formula; space group; case; functional; remark; average electron effective mass [m0]
BaAl2O4; P6322; +2.4% uniaxial strain along [0001], other dimensions held; MS2; -; 0.44
HgMoO4; No. 13; -; rMGGAC; -; 1.02
C4H6N4O3Se2; No. 2; -; r²SCAN+D3(BJ)-ATM; -; 2.85
Cd2S4Se3Zn5; No. 160; -; PBEsol; -; 0.11
O4STe; No. 15; -; r²SCAN+D3(BJ); doubtful; 1.85
ordered MgPbP1.5As0.5; No. 5; -; PBEsol+D3; doubtful: the gap is so narrow that the bands may be inverted; 0.04
Ga4AlP2As3; Imm2; +2.4% biaxial strain in the (010) plane; r2SCAN; doubtful; 0.09
Be3Hg2Se6Sn; No. 5; -; PBEsol; -; 0.39
ordered Ga0.5Al0.5P; No. 8; -; LDA; -; 0.30
NaS4ScSn; No. 74; in the ScAgSnS4 lattice; PBEsol; -; 0.21
Ga6InP7; No. 119; under biaxial strain of +2% in the (110) plane; r2SCAN; -; 0.31
CaGeO7SiTi; No. 1; -; vdW-DF2; doubtful; 3.22
RbNa2ReO4; I-4; -; HSE06; doubtful; 2.83
AlB5N4P2; No. 146; under biaxial strain of -0.5% in the (0001) plane; LDA; -; 0.75
As4CsN3O6; No. 191; [1-100], [11-20] shear strain component = +5.4%; mBJ; -; 0.57
Nb2NiO9Sr3; No. 164; -; r2SCAN; -; 0.99
LaLuO3; No. 156; -; AM05; -; 1.10
Rb2SnTe4Zn; No. 121; under uniaxial strain of -1.5% in the [001] direction; r2SCAN; -; 0.34
Hg2MgS6Zn3; No. 8; -; mBJ; -; 0.29
CLu2N2O2; No. 194; in the In2CN2O2 lattice; HSE06; -; 0.65
Lu2ScAlO6; C2/m; +3% uniaxial strain along [010]; r²SCAN+D3(BJ)-ATM; -; 0.64
Ga2InN6Sc3; No. 38; under biaxial strain of -2% in the (001) plane; r2SCAN; -; 0.14
Al4CO4; No. 36; under biaxial strain of -1% in the (001) plane; LAK; -; 0.40
CMgN2; No. 166; under biaxial strain of -1% in the (11-20) plane; mBJ; doubtful; 1.01